Computed values

* Sr2Al2GeO7 in P21: r2SCAN meta-GGA bulk modulus K 100 GPa
* FeY in P63/mmc, no. 194: r²SCAN+rVV10 bulk modulus K 60 GPa
* AlGaZnTe4 in I-4, no. 82: r²SCAN+rVV10 bulk modulus K 37 GPa
* OsPr3 in Pnma, no. 62: r2SCAN meta-GGA bulk modulus K 49 GPa
* Cu3Pd4Mn in P4/mmm, no. 123: r2SCAN meta-GGA bulk modulus K 163 GPa
* FeZrSc2 in Cmcm, no. 63: r2SCAN meta-GGA bulk modulus K 75 GPa
* PtS in P42/m: r2SCAN meta-GGA bulk modulus K 159 GPa
* Sn4SbSe3 in I4/mmm: r²SCAN+rVV10 bulk modulus K 56 GPa
* Al3Ir2NiTiHf2 in Amm2, no. 38: r2SCAN meta-GGA bulk modulus K 178 GPa
* BaCa2LaIn4 in R-3m: r2SCAN meta-GGA bulk modulus K 36 GPa
* MnSc3B7 in Cmcm, no. 63: r2SCAN meta-GGA bulk modulus K 196 GPa
* PtSrF6 in R-3, no. 148: r2SCAN meta-GGA bulk modulus K 17 GPa
* Mg7Sc2 in P-31m, no. 162: r2SCAN meta-GGA bulk modulus K 42 GPa
* monoclinic aluminum niobate: r2SCAN meta-GGA bulk modulus K 179 GPa
* GaCrB2O6 in R-3, no. 148: r²SCAN+U bulk modulus K 215 GPa
* TaTiTe4 in C2/m, no. 12: r²SCAN+rVV10 bulk modulus K 33 GPa
* AlCu2IrSc4 in R-3m, no. 166: r2SCAN meta-GGA bulk modulus K 106 GPa
* Mn2U in Fd-3m, no. 227: r2SCAN meta-GGA bulk modulus K 68 GPa
* copper thiophosphate (Cu3PS4) in Pmn21, no. 31: r2SCAN meta-GGA bulk modulus K 88 GPa
* CrMnF5 in C2/c, no. 15: r²SCAN+U bulk modulus K 87 GPa
* In8PdSr2 in P4/mmm, no. 123: r2SCAN meta-GGA bulk modulus K 46 GPa
* InRuY2C in P4/mmm, no. 123: r2SCAN meta-GGA bulk modulus K 113 GPa
* AlAuCu2 in I-4m2, no. 119: r2SCAN meta-GGA bulk modulus K 155 GPa
* Rb2LiGaF6 in R-3m: r2SCAN meta-GGA bulk modulus K 47 GPa
* PtTaTe5 in Cmcm, no. 63: r²SCAN+rVV10 bulk modulus K 37 GPa
* strontium sulfoapatite (Sr10P6O24S): r2SCAN meta-GGA bulk modulus K 78 GPa
* LaCoSi in P21/c: r2SCAN meta-GGA bulk modulus K 76 GPa
* MnTi3(PO4)6 in R3: r²SCAN+U bulk modulus K 50 GPa
* HfCa2S4 in Cmmm, no. 65: r2SCAN meta-GGA bulk modulus K 49 GPa
* NiAs-type manganese selenide: r2SCAN meta-GGA bulk modulus K 70 GPa
* ordered LaMg0.5Zn1.5Pd2 in P-4m2, no. 115: r2SCAN meta-GGA bulk modulus K 92 GPa
* MnMoSi in P-62m, no. 189: r2SCAN meta-GGA bulk modulus K 185 GPa